Simulation summary

formula & space group & case & theory & remark & computed band gap [eV] \\
\hline
Sn2SiGeO8 & I-4m2 & - & evGW0@r²SCAN & - & 4.47 \\
Bi$_{2}$STeI$_{2}$ & Pm, monoclinic & ultrathin sheet, 3 layers thick & LDA & - & 0.61 \\
HfNbCN & P3m1 & (11-20) surface, 4.7 Å film & HSE06 & - & 0.00 \\
NbMoW$_{12}$Al$_{2}$ & C2/m, monoclinic & - & HISS & - & 0.00 \\
HgSbP & P3m1 & - & HSE06 & - & 0.00 \\
La$_{2}$Zn$_{2}$SiGe & C222$_{1}$, orthorhombic & - & r²SCAN & - & 0.00 \\
Hf$_{2}$MoPtSi$_{2}$ & Pmn2$_{1}$, orthorhombic & (110)-oriented surface, 9.7 Å thick film & r²SCAN & - & 0.00 \\
TiMo$_{2}$ & - & slab model of the (110) surface, approximately 11 Å thick, with Nb on the outermost Ti sites & SOGGA & - & 0.00 \\
HfZrO$_{4}$ (HZO) & Pmn2$_{1}$, orthorhombic & - & LDA & - & 3.08 \\
MnRuSe$_{2}$ & P$\bar{4}$m2, tetragonal & ultrathin sheet, 2 layers thick & HSE06+D3(BJ) & doubtful & 0.00 \\
InGaSSe & Pmn2$_{1}$, orthorhombic & - & HSE06+D3(BJ) & - & 1.68 \\
Mg$_{4}$IrCu$_{2}$ & R$\bar{3}$m, rhombohedral & (0001)-oriented surface, 14.1 Å thick film & PBEsol & - & 0.00 \\
Ta4Rh5 & I4/mmm & - & HISS & - & 0.00 \\
RbTmO$_{2}$ & R$\bar{3}$m, rhombohedral & (11$\bar{2}$0)-oriented surface, 3.4 Å thick film & r²SCAN & - & 1.30 \\
Sr2Zn4AlSn3 & P-4m2 & - & HSE06 & - & 0.00 \\
CsNaHgF$_{6}$ & P312, trigonal & (11$\bar{2}$0)-oriented surface, 8.9 Å thick film & PBEsol & doubtful: the gap is so narrow that the bands may be crossed or inverted & 0.13 \\
Ti$_{2}$V$_{2}$Mn & I4/mmm, tetragonal & (110)-oriented surface, 6.4 Å thick film & PBEsol+DMFT & - & 0.00 \\
Ti$_{3}$In$_{2}$ & R$\bar{3}$m, rhombohedral & (10$\bar{1}$1)-oriented surface, 11.7 Å thick film & PBEsol & - & 0.00 \\
LaAu$_{2}$GaSi & P4/nmm, tetragonal & (100)-oriented surface, 10.8 Å thick film & PBEsol & - & 0.00 \\
ZrSnTe$_{4}$ & Imma, orthorhombic & - & HSE06 & - & 0.00 \\
BaMgAu$_{2}$Zn$_{2}$ & P$\bar{3}$m1, trigonal & (10$\bar{1}$0)-oriented surface, 15.6 Å thick film & optB88-vdW & - & 0.00 \\
SrNiH6 & R-3m & (11-20) surface, 7.0 Å film & HSE06 & - & 2.91 \\
W2N3 & P63/mmc & sheet, 2 layers & r²SCAN+rVV10 & - & 0.00 \\
Ti$_{5}$In$_{2}$Bi & I4/mmm, tetragonal & (100)-oriented surface, 6.3 Å thick film & HISS & - & 0.00 \\